First-principles data

Task: estimate the an optimally tuned hybrid (PBE-based) result for rhombohedral Cl$_{2}$CsKO$_{8}$ (space group #166).
Answer: tuned share of exact exchange at short range 45.8 % and spread of the Wannier function that it's tuned on 2.62 Å²

Task: estimate the DFT-r2SCAN result for a (012)-oriented orthorhombic N$_{2}$OZr$_{6}$ surface (space group #58).
Answer: surface energy 2.18 J/m²

Task: estimate the DFT-r2SCAN result for orthorhombic HgLu$_{24}$O$_{48}$Sr$_{11}$ (space group #44).
Answer: calculated band gap 2.51 eV

Q: What does r²SCAN+rVV10 give for monoclinic Cu$_{6}$GeZn$_{5}$ (space group #10)?
A: The bulk modulus is 136 GPa.

Task: estimate the DFT-HSE06 result for monoclinic As$_{2}$MgO$_{8}$Zn$_{2}$ (space group #14).
Answer: calculated least direct gap 5.05 eV, density 4.13 g/cm³ and energy above competing phases -5 meV/atom

Task: estimate the r²SCAN+rVV10 result for a (11-1)-oriented monoclinic phosphorus trioxide surface (space group #11).
Answer: surface energy 0.14 J/m²

Q: What does r²SCAN+rVV10 give for rhombohedral F$_{6}$MgPd (space group #148)?
A: The bulk modulus is 47 GPa.

Q: What does r²SCAN0 give for triclinic F$_{48}$Ga$_{7}$MnRh$_{8}$ (space group #2)?
A: The volume is 11.6 Å³ per atom.

Task: estimate the DFT-r2SCAN result for a (310)-oriented cubic BBr$_{3}$Y$_{3}$ surface (space group #214).
Answer: work function 2.73 eV

Task: estimate the r²SCAN+rVV10 result for cubic CPbSc$_{3}$ (space group #221).
Answer: shear modulus 86 GPa and Young's modulus 203 GPa

Task: estimate the DFT-r2SCAN result for a (010)-oriented orthorhombic N$_{5}$ScTi$_{4}$ surface (space group #71).
Answer: adsorption energy of whole NH3 in r2SCAN -0.72 eV

Q: What does HSE06 with spin-orbit coupling where it matters, over all directions give for orthorhombic indium oxyfluoride (space group #70)?
A: The mean electron mass is 0.28 electron masses.